{"compound": "Ga vacancy near the interface of Al2O3 on GaN(0001)", "system": "1.6 Å deep in GaN from interface 2, the N-polar (000-1) face of GaN in contact with Al2O3, 4-fold N coordinated", "method": "HSE", "remark": "one site in one model; shallow levels aren't counted; the defect moves or rebonds away from this site", "q(E_F = E_VBM), GaN [e]": 4, "favored charge state under n-type-limit conditions, E_F = E_C of GaN [e]": -3}
{"compound": "N vacancy with added O near the interface of SiO2 on the polar faces of GaN", "system": "depth 1.3 Å in the GaN, Ga-polar (0001) face against SiO2, interface 1", "method": "HISS", "remark": "one site in one model; shallow levels aren't counted; a charge that is stable in HSE06 wasn't tried in r2SCAN", "q(E_F = E_VBM), GaN [e]": 1, "favored charge state under n-type-limit conditions, E_F = E_C of GaN [e]": -1}